compound	space group	case	method	remark	ΔE_sub [eV]
TiIrSi	Pnma	Au substituting for Ir, 1 in 8	OFR2	doubtful: it includes the strain energy of another functional's geometry	1.57
Cu2ZnO4	R3m	Au substituting for Zn (6-fold site), 1 in 4	LDA	doubtful: it includes the strain energy of another functional's geometry	3.77
ZnMn₂Te₄	I4₁/amd, No. 141	Cd atom occupying a Zn lattice site, 1/4 substitution	r2SCAN	-	0.09
In₄Al₃Sb₇	Imm2, No. 44	Hg atom occupying an In lattice site (site 2 of 2), 1/8 substitution	HSE06	doubtful: it includes the strain energy of another functional's geometry	1.08
alpha-rhombohedral elemental boron	-	substitutional Fe impurity (6-fold site), 1/48 substitution	SCAN+rVV10	doubtful: it includes the strain energy of another functional's geometry	3.65
ZnIn₂SiO₆	R-3, No. 148	Sn atom occupying a Si lattice site, 1/4 substitution	LDA	doubtful: it includes the strain energy of another functional's geometry	3.72
Mg₂RhGa	P6₃/mmc, No. 194	Pb atom occupying a Ga lattice site, 1/8 substitution	LDA	doubtful: it includes the strain energy of another functional's geometry	1.05
Ni3Sn	P63/mmc	Lu substituting for Sn, 1 in 6	r2SCAN	-	-0.53
bismuth oxytelluride	I4/mmm, No. 139	Lu atom occupying a Bi lattice site, 1/10 substitution	r2SCAN+D3(BJ)+SOC	doubtful: it includes the strain energy of another functional's geometry	-5.78
V₂CrS₆	P-1, No. 2	Mo atom occupying a Cr lattice site, 1/4 substitution	PET-OMat-S (machine-learned potential)	doubtful: it includes the strain energy of another functional's geometry	-0.28
YPt₅Pd₂	Pbam, No. 55	Au atom occupying a Pd lattice site, 1/8 substitution	HSE06	-	0.25
cubic trihafnium tetranitride	-	Sb atom occupying a Hf lattice site, 1/12 substitution	MS0	doubtful: it includes the strain energy of another functional's geometry	7.32